Computed values

HISS predicts that Pt on Si's site in diamond cubic Si [Fd-3m] (net spin 1 μB at charge +1 and 0 μB at charge 0) (remark: the spin is unsure; other motions may carry the capture; the carrier changes its orbital on the way; such barriers missed their lab check, and real ones can be far lower) has a Marcus barrier for conduction-band electron capture by the +1 charge state of 0.84 eV. r2SCAN predicts that F on O's site next to a vacancy of O in monoclinic HfO2 [P21/c] (on the O site with 3 Hf neighbours at a mean 2.08 Å and the O site with 3 Hf neighbours at a mean 2.08 Å, net spin 0 μB at charge +3 and 1 μB at charge +2) (remark: the pair isn't bound at some charges; such barriers missed their lab check, and real ones can be far lower) has a Marcus barrier for conduction-band electron capture by the +3 charge state of 0.09 eV. r2SCAN gives Si substituting for N in alpha-GaN (spin state with total moment 1 μB for defect charge +2 and 2 μB for defect charge +1, metastable form of the defect at charge +2) (remark: one charge is never the lowest (negative U); the same atoms are lower as another defect; the carrier changes its orbital on the way; such barriers missed their lab check, and real ones can be far lower) a Marcus barrier for conduction-band electron capture by the +2 charge state of 2.38 eV, a classical hole-capture energy barrier from the crossing of the configuration-coordinate curves, initial charge +1 of 0.08 eV and a Marcus barrier height for hole trapping at the defect with charge +1 of 0.08 eV. DD-r2SCAN predicts that Cr substituting for Si in beta-N4Si3 [P63/m, No. 176] (total magnetic moment 2 μB for q = 0 and 3 μB for q = -1) (remark: such barriers missed their lab check, and real ones can be far lower) has a Marcus barrier height for hole trapping at the defect with charge -1 of 0.95 eV. DD-r2SCAN predicts that Au substituting for Si in 4H-CSi (Si_h site, net magnetic moment 2 μB when the charge is +1 and 3 μB when it is 0) (remark: such barriers missed their lab check, and real ones can be far lower) has a Marcus barrier height for hole trapping at the defect with charge 0 of 0.14 eV. r2SCAN gives an O interstitial in α-quartz O2Si (spin state with total moment 1 μB for defect charge -1 and 0 μB for defect charge -2, metastable form of the defect at charge -2) (remark: other motions may carry the capture; the carrier changes its orbital on the way; such barriers missed their lab check, and real ones can be far lower) a Marcus barrier height for hole trapping at the defect with charge -2 of 0.56 eV.